Simulation summary

We ran DFT (PBEsol) on rhombohedral Fe3 Ga2 [R-3m, rhombohedral] and found that its lattice constant a is 4.040 Å, its lattice constant c is 12.77 Å, its density is 8.471 g/cm³, its mean distance to the nearest neighbour is 2.444 Å and its shortest distance between two atoms is 2.414 Å.